Simulation summary

According to SevenNet-l3i5+D3(BJ) (machine-learned potential), SbAs3O4F4 (P1) has a B0 of 13 GPa.

According to HSE12s, Sn7Ge4Si (P3m1) has a density of electronic states g(E) within roughly 0.4 eV on either side of the Fermi level of 0.067 states/eV per atom.

At the r2SCAN meta-GGA level, NaCoF6 (R-3) shows a ⟨dNN⟩ of 1.817 Å and a mean Co-site bond distance (CN = 6) of 1.747 Å.

According to DFT (PBEsol), Rb2AgIrCl6 (I4/m) (remark: doubtful) has an average electronic part of the relative permittivity of 5.089 and a direction-averaged n(0) of 2.256.

According to DFT (PBEsol), Ge6S3Se2Te (C2/m) has a GH of 38.71 GPa, a polycrystalline Young's modulus (Hill) of 91.26 GPa, a ν_VRH of 0.179, a longitudinal sound speed in the polycrystalline material of 4.304 km s⁻¹, a polycrystalline shear wave velocity of 2.692 km s⁻¹ and a Debye temperature from elastic wave velocities of 319.1 K.

At the PET-OMAD-S (machine-learned potential) level, NbIrCo (P63/mmc) (at p = 12 GPa) shows a lowest optical phonon frequency at Γ (imaginary shown as negative) of 121.2 1/cm.

At the DFT (PBEsol) level, Ca2AuP (Fm-3m) shows a volume of 21.8 Å³/atom.

According to r2SCAN meta-GGA, K3AgAu2Cl6 (C2/m) has a calculated band gap of 3.90 eV.

At the r2SCAN meta-GGA level, Tl2Ti2O7 (C2/m) shows a harmonic average of the effective mass of holes over crystal directions of 1.428 mₑ and a largest normal-mode wavenumber at the simulation cell's Brillouin-zone center of 849.5 1/cm.

At the r2SCAN+D3(BJ) level, VS2 (R3m) (ε_[1-100] = -3.6%, uniaxial) shows an average lateral strain of 0.846 %.

According to PET-OMAD-S (machine-learned potential), Ge3SeTe2 (Immm) has a GH of 31.10 GPa, a polycrystalline Young's modulus (Hill) of 79.02 GPa, a ν_VRH of 0.271, a longitudinal sound speed in the polycrystalline material of 3.966 km s⁻¹, a polycrystalline shear wave velocity of 2.224 km s⁻¹ and a Debye temperature from elastic wave velocities of 254.4 K.

At the DFT (PBEsol) level, Sr6Sb2AsBr3 (C2/m) shows a longitudinal sound speed in the polycrystalline material of 3.239 km s⁻¹, a polycrystalline shear wave velocity of 1.853 km s⁻¹ and a Debye temperature from elastic wave velocities of 188.7 K.